Simulation summary

- rhombohedral ordered Ge0.5Si2.5N4 (R-3m), neutral V_Si center (4-fold site), 28 atoms per supercell: GGA-PBE (remark: doubtful) computed largest eigenvalue gap in the neighborhood of the Fermi level 1.698 eV
- cubic CuIn5Se8 (F-43m), neutral Cu_Se center (next to 1 Cu and 3 In), 28 atoms per supercell: r²SCAN+D3(BJ)-ATM near-Fermi-level density of states (DOS, window half-width ≈ 0.4 eV) 0.186 states/eV per atom
- alpha-quartz SiO2 (P3221): HSE computed Eg 7.70 eV [experiment: band gap = 9.0 eV (quartz, approximate)]
- PbGeSSe (Pmn21), (100) surface, 8.1 Å film: HSE computed smallest valence-to-conduction band gap at the same k-point 1.429 eV
- tetragonal LaRu2Si2 (I4/mmm), neutral Si_Ru center, 25 atoms per supercell: GGA-PBE near-Fermi-level density of states (DOS, window half-width ≈ 0.4 eV) 0.580 states/eV per atom
- monoclinic Ba2BiTaO6: GGA-PBEsol heat of formation -2.61 eV per atom
- trigonal ordered Cd0.5Mg0.5Te(11-20) surface (P3m1), thickness t = 4.6 Å: GGA-PBEsol mean nearest-neighbour (NN) spacing 2.732 Å, film thickness measured between the outermost atomic centers 2.791 Å, minimum nearest-neighbour distance 2.726 Å
- orthorhombic ordered Ga0.2Al0.8As(100) surface (Imm2), thickness t = 8.0 Å: GGA-PBE electron affinity (EA) 3.99 eV